First-principles data

gaseous TiPh(OMe)3⁻ (doublet, anion of: trimethoxo(phenyl)titanium) was studied in ωB97X-D3(BJ), where its widest O–Ti–O angle equals 122 degrees.